{"compound": "RaAgAmS₃", "space_group": "C2/m, no. 12", "method": "r2SCAN+rVV10", "Bader volume averaged over Ag sites [Å³]": 21.6, "Bader volume averaged over Ra sites [Å³]": 29.6, "Bader volume averaged over Am sites [Å³]": 20.2, "Bader volume averaged over S sites [Å³]": 28.0}
{"compound": "RbTl(BH₄)₂", "space_group": "R3̄m, no. 166", "method": "DFT-r2SCAN", "Bader volume averaged over Rb sites [Å³]": 27.8, "Bader volume averaged over Tl sites [Å³]": 32.3, "Bader volume averaged over B sites [Å³]": 4.1, "Bader volume averaged over H sites [Å³]": 11.2}
{"compound": "PuAuBi₂", "space_group": "P4/nmm, no. 129", "method": "r2SCAN+rVV10", "Bader volume averaged over Pu sites [Å³]": 22.2, "Bader volume averaged over Au sites [Å³]": 22.8, "Bader volume averaged over Bi sites [Å³]": 29.5}
{"compound": "Cs₂U₄Nb₄O₂₃", "space_group": "Cm, no. 8", "method": "DFT-r2SCAN", "Bader volume averaged over Cs sites [Å³]": 37.1, "Bader volume averaged over U sites [Å³]": 14.4, "Bader volume averaged over Nb sites [Å³]": 9.8, "Bader volume averaged over O sites [Å³]": 16.6}
{"compound": "Cs₂RbPuF₆", "space_group": "Fm3̄m, no. 225", "method": "r2SCAN+U", "Bader volume averaged over Cs sites [Å³]": 40.5, "Bader volume averaged over Rb sites [Å³]": 24.2, "Bader volume averaged over Pu sites [Å³]": 18.6, "Bader volume averaged over F sites [Å³]": 19.2}
{"compound": "C₁₄H₈ClCuN₄", "space_group": "P2/c, no. 13", "method": "r2SCAN+rVV10", "Bader volume averaged over Cu sites [Å³]": 14.9, "Bader volume averaged over C sites [Å³]": 9.3, "Bader volume averaged over N sites [Å³]": 14.3, "Bader volume averaged over H sites [Å³]": 6.0, "Bader volume averaged over Cl sites [Å³]": 30.4}
{"compound": "ZrTiAs₂", "space_group": "P6̄m2, no. 187", "method": "DFT-r2SCAN", "Bader volume averaged over Zr sites [Å³]": 14.4, "Bader volume averaged over Ti sites [Å³]": 10.5, "Bader volume averaged over As sites [Å³]": 25.3}
{"compound": "BaNi₂Ga", "space_group": "R3̄m, no. 166", "method": "DFT-r2SCAN", "Bader volume averaged over Ba sites [Å³]": 28.9, "Bader volume averaged over Ni sites [Å³]": 17.4, "Bader volume averaged over Ga sites [Å³]": 19.4}